Calculated properties

- AgAlSSe in I2_12_12_1, #24, Hg replacing Al, 1 in 8: r2SCAN+rVV10 (remark: doubtful: the moment doesn't fit the electron count, so bands are partly filled on this k-mesh) total spin moment ms of the cell 0.843 μ_B, maximum atom-resolved spin moment 0.101 μ_B
- MgLa4Ru in F-43m, #216, Mn replacing Ru, 1 in 4: r²SCAN (remark: doubtful: the moment doesn't fit the electron count, so bands are partly filled on this k-mesh) total spin moment ms of the cell 1.775 μ_B, maximum atom-resolved spin moment 3.880 μ_B
- K2NiF4-type Ba2ZrO4, Ag replacing Zr, 1 in 5: r²SCAN total spin moment ms of the cell 1 μ_B, maximum atom-resolved spin moment 0.364 μ_B
- Se2F in P1, Cl substituting for Se (site 4 of 4), 12.5% Cl: r2SCAN+D4 (remark: doubtful) total spin moment ms of the cell 0.499 μ_B, maximum atom-resolved spin moment 0.146 μ_B
- akimotoite (MgSiO3) in R-3, #148, Cr replacing Mg, 1 in 8: r2SCAN+rVV10 total spin moment ms of the cell 4 μ_B, maximum atom-resolved spin moment 3.327 μ_B
- Sr3MoO6 in R-3, K substituting for Sr, 1 in 12: PBEsol total spin moment ms of the cell 1 μ_B, maximum atom-resolved spin moment 0.430 μ_B
- BaAgF5 in P-1, #2, neutral F vacancy defect (site 2 of 5), 28-atom cell: PBEsol total spin moment ms of the cell 1 μ_B, maximum atom-resolved spin moment 0.459 μ_B
- ordered Cs0.5Rb0.5H in P4/mmm, #123, neutral Cs interstitial, 32-atom cell: r²SCAN total spin moment ms of the cell 1 μ_B, maximum atom-resolved spin moment 0.088 μ_B
- alpha-Zn3V2O8, Ti replacing Zn (site 2 of 2), 1 in 6: r²SCAN total spin moment ms of the cell 2 μ_B, maximum atom-resolved spin moment 0.648 μ_B
- InGaAl4P6 in P3m1, Zn substituting for In, 1 in 4: HSE06 (remark: doubtful) total spin moment ms of the cell 0.000 μ_B, maximum atom-resolved spin moment 0.000 μ_B
- UIr2 in Fd-3m, Zr substituting for U, 1 in 8: HSE06 (remark: doubtful) total spin moment ms of the cell 15.31 μ_B
- Mg2MnCl6, neutral Mg-on-Cl antisite (next to 2 Mg and 1 Mn) in a sheet, 27-atom cell: TASK total spin moment ms of the cell 16 μ_B, maximum atom-resolved spin moment 4.679 μ_B